| crystal | case | theory | remark | result |
|---|---|---|---|---|
| NbCl5 adsorbed on Si(111), with one H on each top Si atom | coverage 0.87 per nm², intact | HSE06-D3//r2SCAN+rVV10 | not checked against measurements | E_ad (negative values indicate attraction to the surface) -0.63 eV |
| SiH(NMe2)3 adsorbed on fluorinated β-Ga2O3(010), with 2.9 terminal F and 8.7 bridging F per nm² | coverage 0.73 per nm², intact | rev-vdW-DF2//r2SCAN+rVV10 | not checked against measurements; the surface is metastable, as it has a lower form | E_ad (negative values indicate attraction to the surface) -2.52 eV |
| Al(CH2CHCH2)(CH3)2 on Al-terminated Ni2Al3(10-11) | - | optB88-vdW//rev-vdW-DF2 | the same calculation in rev-vdW-DF2 missed its lab check | adsorption energy, with more negative values meaning stronger binding -2.28 eV; formation energy relative to Al(s), CH4(g) and H2(g) 2.11 eV |
| SF6 adsorbed on bare wurtzite ZnO(10-10) | coverage 0.75 per nm², intact | RPBE-D3//r2SCAN+rVV10 | not checked against measurements | E_ad (negative values indicate attraction to the surface) -0.22 eV |
| SiCl3CH3/C54-TiSi2(131) (Si/Ti-terminated, axis convention a < b < c) | - | r2SCAN+rVV10//rev-vdW-DF2 | the same calculation in rev-vdW-DF2 missed its lab check | adsorption energy, with more negative values meaning stronger binding -1.00 eV; formation energy with CH4(g), SiH4(g), HCl(g) and H2(g) as reference species -3.49 eV |
| Si3H8 adsorbed on Si-terminated tetragonal WSi2(112) precovered with 8.0 Cl per nm² | 1.24 nm² cell | optB88-vdW//rev-vdW-DF2 | the same calculation in rev-vdW-DF2 missed its lab check on clean surfaces; the surface itself rearranges; the layer rearranges into a lower form than its reference; the layer has a lower arrangement that the search missed; may include a further rebuilding of the surface | adsorption energy, with more negative values meaning stronger binding -0.65 eV; adsorption energy difference from the bare surface (positive if weaker) -0.01 eV |
| Ir(EtCp)(cod) adsorbed on Ir(211) precovered with 5.5 H per nm² | 1.82 nm² cell, cod: 1,5-cyclooctadiene | optB88-vdW//rev-vdW-DF2 | the same calculation in rev-vdW-DF2 missed its lab check on clean surfaces; an adsorbate's ring lies on the surface, and has nearly left its metal | adsorption energy, with more negative values meaning stronger binding -2.74 eV; adsorption energy difference from the bare surface (positive if weaker) 1.41 eV |
| Al(CH3)2Cl adsorbed on Al/Sc-terminated Al3Sc(111) precovered with 4.3 N(CH3)2 per nm² | 1.16 nm² cell | rev-vdW-DF2 | this method missed its lab check on clean surfaces; the surface itself rearranges; the layer rearranges into a higher form than its reference, and a lower one may exist; an adsorbed state may be short-lived | adsorption energy, with more negative values meaning stronger binding -1.25 eV; adsorption energy difference from the bare surface (positive if weaker) 0.18 eV |
| SiH(NMe2)3 adsorbed on bare bixbyite In2O3(111) | associative (non-dissociative) adsorption at 0.56 nm⁻² | RPBE-D3//r2SCAN+rVV10 | not checked against measurements; at best metastable, as a reacted form is lower in r2SCAN+rVV10 | E_ad (negative values indicate attraction to the surface) -1.24 eV |
| H2 adsorbed on Ru(0001) precovered with 1.9 Me-amd per nm² | 1.59 nm² cell, Me-amd: N,N'-dimethylacetamidinate | r2SCAN+rVV10//rev-vdW-DF2 | the same calculation in rev-vdW-DF2 missed its lab check on clean surfaces | adsorption energy, with more negative values meaning stronger binding -0.65 eV |
| SiH(NMe2)3 adsorbed on bare TiN(111), ending in Ti | associative (non-dissociative) adsorption at 1.08 nm⁻² | vdW-DF2 | the same calculation in r2SCAN+rVV10 missed its lab check; at best metastable, as a reacted form is lower in r2SCAN+rVV10 | E_ad (negative values indicate attraction to the surface) -0.87 eV |
| Ru(C6H6)(chd) adsorbed on Al-terminated RuAl(100) precovered with 1.9 CH3CH(CH2)CH3 per nm² | 1.61 nm² cell, chd: 1,3-cyclohexadiene | optB88-vdW//rev-vdW-DF2 | the same calculation in rev-vdW-DF2 missed its lab check on clean surfaces | adsorption energy, with more negative values meaning stronger binding -0.98 eV |
| Hf(NMe2)4 adsorbed on hydroxylated monoclinic ZrO2(-111), with 2.3 terminal OH, 2.3 bridging OH and 2.3 H2O per nm² | associative (non-dissociative) adsorption at 0.75 nm⁻² | HSE06-D3//r2SCAN+rVV10 | not checked against measurements; partly dissociated, with a bond stretched by over 18%; at best metastable, as a reacted form is lower in r2SCAN+rVV10; a bond of the surface opens | E_ad (negative values indicate attraction to the surface) -1.81 eV |
| MoO2Cl2 adsorbed on H-precovered (14.8 nm⁻²) Si-terminated Mo3Si(110) | 1.35 nm² of surface per periodic cell | r2SCAN+rVV10//rev-vdW-DF2 | the same calculation in rev-vdW-DF2 missed its lab check on clean surfaces; the layer rearranges into a higher form than its reference, and a lower one may exist; an adsorbed state may be short-lived | adsorption energy, with more negative values meaning stronger binding -2.95 eV |
| Re(0001) with adsorbed BCl3 and no other surface species or termination layer | associative (non-dissociative) adsorption at 0.95 nm⁻² | rev-vdW-DF2 | the same calculation in r2SCAN+rVV10 missed its lab check; at best metastable, as a reacted form is lower in r2SCAN+rVV10 | E_ad (negative values indicate attraction to the surface) -1.77 eV |
| SiHCl3 adsorbed on Si-terminated IrSi(011) (axes b < a < c) precovered with 3.8 PF3 per nm² | 1.57 nm² of surface per periodic cell | RPBE//rev-vdW-DF2 | the same calculation in rev-vdW-DF2 missed its lab check on clean surfaces | adsorption energy, with more negative values meaning stronger binding 0.20 eV; adsorption energy difference from the bare surface (positive if weaker) -0.05 eV |